Calculated properties

r²SCAN run on amorphous Si88Mg12 oxynitride with 59% N (remark: a learned potential made the glass) finished: static dielectric constant = 7.522
r²SCAN run on amorphous Si0.94Mg0.06O0.384N1.038 (remark: a learned potential made the glass) finished: static dielectric constant = 7.449
r²SCAN run on amorphous 65.2TiO2·12.4La2O3·22.5GeO2 (remark: a learned potential made the glass) finished: static dielectric constant = 21.701
r²SCAN run on amorphous Ge22Sb22Te56 (remark: a learned potential made the glass) finished: static dielectric constant = 41.949
r²SCAN run on amorphous Ge16Se57S27 (remark: a learned potential made the glass) finished: static dielectric constant = 6.891
r²SCAN run on amorphous Ge11Si5Te68Se16 (remark: a learned potential made the glass) finished: static dielectric constant = 22.199
r²SCAN run on amorphous 82SiO2·18ZrO2 (remark: a learned potential made the glass) finished: static dielectric constant = 5.424
r²SCAN run on amorphous 52.7HfO2·20.9TiO2·9.9Ta2O5·16.5SiO2 (remark: a learned potential made the glass) finished: static dielectric constant = 16.837
r²SCAN run on amorphous 52B2O3·48Al2O3 (remark: a learned potential made the glass) finished: static dielectric constant = 5.816
r²SCAN run on amorphous Al59B36Si5 oxide (remark: a learned potential made the glass) finished: static dielectric constant = 6.454
r²SCAN run on amorphous Hf0.91Zr0.09O0.878N0.748 (remark: a learned potential made the glass) finished: static dielectric constant = 23.418
r²SCAN run on amorphous 77Ta2O5·18Ga2O3·5Nb2O5 (remark: a learned potential made the glass) finished: static dielectric constant = 15.601
r²SCAN+rVV10 run on amorphous In7Se69Te24 (remark: a learned potential made the glass) finished: static dielectric constant = 19.9
r²SCAN run on amorphous (HfO2)0.8(ZrO2)0.2 (remark: a learned potential made the glass) finished: static dielectric constant = 19.986
r²SCAN run on amorphous Ba37Hf34Ta29 oxide (remark: a learned potential made the glass) finished: static dielectric constant = 15.548
r²SCAN run on amorphous 68GeO2·22TiO2·10SiO2 (remark: a learned potential made the glass) finished: static dielectric constant = 7.133